Computed values

r2SCAN+rVV10 gives Ag1 Co1 K1 Te2 in Cccm a magnetic moment per atom of 0.00 μB/atom.
r2SCAN+rVV10 predicts that I1 Mn2 Sb1 in P4mm has a magnetic moment per atom of 0.00 μB/atom.
r2SCAN predicts that H1 N1 O2 Th2 in P-4m2 has a magnetic moment per atom of 0.00 μB/atom.
PBE predicts that F8 Nb1 Y1 in P42/mmc has a magnetic moment per atom of 0.00 μB/atom.
r2SCAN+rVV10 gives Ag1 F2 K1 in Fd-3m a magnetic moment per atom of 0.00 μB/atom.
r2SCAN+rVV10 gives Bi1 Se3 Y1 in P21/m a magnetic moment per atom of 0.00 μB/atom.
r2SCANh predicts that calcium silicon nitride in P3121 has a magnetic moment per atom of 0.00 μB/atom.
r2SCAN gives sodium vanadyl phosphate in Cc a magnetic moment per atom of 0.00 μB/atom.
r2SCAN+rVV10 gives As1 Ga1 O3 in R-3 a magnetic moment per atom of 0.00 μB/atom.
HSEsol gives NaCl-type tin monoselenide a magnetic moment per atom of 0.00 μB/atom.
r2SCAN+rVV10 predicts that K1 Ni1 O1 in C2/m has a magnetic moment per atom of 0.00 μB/atom.
r2SCAN+U+rVV10 predicts that LiMnO2 in P-1 has a magnetic moment per atom of 0.00 μB/atom.
r2SCAN gives Co2 Eu1 La1 O6 in Pmn21 a magnetic moment per atom of 0.60 μB/atom.
PBE gives RbCuZrSe3 in Cmcm a magnetic moment per atom of 0.00 μB/atom.
r2SCAN predicts that Ce1 Mg6 Zn3 in P6/mmm (remark: the magnetic order is undecided) has a magnetic moment per atom of 0.00 μB/atom.
r2SCAN predicts that Ge1 O8 Th2 Ti1 in I-4m2 has a magnetic moment per atom of 0.00 μB/atom.
HSEsol gives chalcopyrite-type zinc tin phosphide a magnetic moment per atom of 0.00 μB/atom.
r2SCAN gives Cs1 Fe1 Mg1 Te3 in Cmcm a magnetic moment per atom of 0.00 μB/atom.
r2SCAN+rVV10 predicts that Ba4AgBiTe2 in I4/mmm has a magnetic moment per atom of 0.00 μB/atom.
HSE06 gives Li2C2O4 in Pnnm a magnetic moment per atom of 0.00 μB/atom.
r2SCAN predicts that Ge1 Ir1 Mg1 in Pnma has a magnetic moment per atom of 0.00 μB/atom.
r2SCAN+U predicts that Bi1 Fe1 O6 Sr2 in C2/m has a magnetic moment per atom of 0.00 μB/atom.
PBE gives Mg1 Nb2 O4 in Pnnm a magnetic moment per atom of 0.00 μB/atom.
r2SCAN predicts that F6 K1 Li1 Zr1 in Immm has a magnetic moment per atom of 0.00 μB/atom.
r2SCANh gives Cr1 Cu1 F6 in R-3 a magnetic moment per atom of 0.12 μB/atom.
r2SCAN predicts that Ba1 Bi1 Cd1 Sb1 in I4/mmm has a magnetic moment per atom of 0.00 μB/atom.
r2SCAN gives TaNiB2 in Pnma a magnetic moment per atom of 0.00 μB/atom.
PBEsol predicts that Ag1 Zn1 Zr1 in P63/mmc has a magnetic moment per atom of 0.00 μB/atom.
HSEsol gives WCl4 in C2/m a magnetic moment per atom of 0.00 μB/atom.
HSE06 gives lithium molybdate in I-4 a magnetic moment per atom of 0.00 μB/atom.
r2SCAN gives barium platinate in P63/mmc a magnetic moment per atom of 0.00 μB/atom.
r2SCAN+rVV10 gives ordered Hf0.5Zr0.5S2 in Imma a magnetic moment per atom of 0.00 μB/atom.